{"formula": "reaction HfCpCl* → HfCl* + (Cp)* on Hf/N-terminated HfN(100)", "xc": "harmonic transition-state theory on r2SCAN+rVV10//rev-vdW-DF2", "remark": "the same calculation in rev-vdW-DF2 missed its lab check on barriers; only an estimate, as no saddle converged", "base-10 logarithm of the forward reaction rate constant in s⁻¹ at 200 °C": -6.2, "base-10 logarithm of the forward reaction rate constant in s⁻¹ at 300 °C": -2.7, "base-10 logarithm of the forward reaction rate constant in s⁻¹ at 400 °C": -0.2, "log10 of the backward rate constant in site⁻¹ s⁻¹ at 300 °C and unit coverages": 6.6}
{"formula": "cubic Nb", "sg": "Im-3m", "case": "Mn_i migration", "xc": "optB86b-vdW on r2SCAN geometries", "remark": "not checked against measurements; a lower path may be missing", "dissolution energy of Mn at the rate-limiting saddle point (reference: bulk manganese) [eV]": 2.57}
{"formula": "amorphous In-Ga-Zn oxide (In:Ga:Zn = 1:4:1)", "case": "O atom (bonded to 3 Ga and 1 Zn; 2.72 Å from the defect) at interstitial H (charge -1; as a hydroxyl; nearest metals Ga at 2.4 Å, Ga at 2.5 Å, In at 2.5 Å, Ga at 3.3 Å and Ga at 3.5 Å)", "xc": "DFT-r2SCAN", "remark": "such values missed their lab check; a learned potential made the glass; the structure isn't a minimum in HSE06; metals trap two of the electrons, and in HSE06 such forms are almost never as stable as charge +1; includes a lasting rearrangement of the glass", "oxygen-17 quadrupolar coupling C_Q [MHz]": -1.71, "quadrupolar asymmetry": 0.05}
{"formula": "otherwise H-terminated Ge(110)", "case": "reaction SnH3* + H* → SnH2* + H2(g) (elimination from an adsorbed fragment; the group's H leaves with the other site's H) at two bonded surface atoms (Ge-SnH3 and Ge-H), 1.36 nm² slab cell", "xc": "RPBE//r2SCAN+rVV10", "remark": "not checked against measurements", "reaction energy ΔE_r to the isolated products [eV]": 0.78, "reaction energy, final state = products on the surface before desorption [eV]": 0.79, "desorption energy of the gas-phase product [eV]": -0.01}